Calculated properties

Cr on Hf's site in amorphous HfO2 was studied in hybrid DFT (HSE06) (remark: this method failed its lab check; a learned potential made the glass), where its standard deviation of the thermodynamic transition level ε(+2/0) with respect to the VBM, over sites equals 0.23 eV. PtAgSn2 (P-3m1, No. 164) was studied in DFT (r2SCAN), where its principal component of the electric field gradient at the platinum site equals -5.58 ×10²¹ V/m² and its electric field gradient asymmetry η at the platinum nucleus equals 0.00. Hf2TiIr2In3 (Amm2, No. 38) was studied in DFT (r2SCAN), where its principal component of the electric field gradient at the hafnium site equals 29.8 ×10²¹ V/m², its electric field gradient asymmetry η at the hafnium nucleus equals 0.31, its magnitude of C_Q(Hf) equals 2430 MHz and its highest-frequency Hf NQR line equals 516 MHz. Within r²SCAN + spin-orbit coupling, VMnRh6 (P4/mmm) is found to have a magnetocrystalline anisotropy K of 0.063 MJ/m³ and a MCA energy of 0.043 meV per magnetic atom. Within r²SCAN with HSE06 band edges, Sb on Ge's site in LiHo3Ge2O8F2 (C2/c) (in the growth that favours it most) is found to have a defect formation energy ΔH_D,q (q = +1, E_F = E_V) of -2.27 eV, a defect formation energy ΔH_D,q (q = 0, E_F = E_V) of 2.02 eV and a defect formation energy ΔH_D,q (q = -1, E_F = E_V) of 5.93 eV. Fe(CO3)(O2) (P1, No. 1) was studied in r²SCAN + spin-orbit coupling, where its magnetocrystalline anisotropy K equals 0.38 MJ/m³ and its MCA energy equals 0.18 meV per magnetic atom. Al10Ge2O19 (Cmc2_1, No. 36) was studied in DFT (r2SCAN), where its conduction-band Fröhlich electron–phonon coupling constant equals 2.49, its polaron binding energy E_pol (electron) equals 214 meV and its electron polaron mass equals 1.3 mₑ. Within r²SCAN with HSE06 band edges, W replacing Nb in CuNb13O33 (C2/m, No. 12) (site 4i at 0.07 0 0.73) (remark: further charges may be stable; By its imaginary polar vibration the perfect crystal would distort at 0 K, and these numbers are for the undistorted form) is found to have a charge-state transition level (0/1+) referenced to the VBM of 1.97 eV.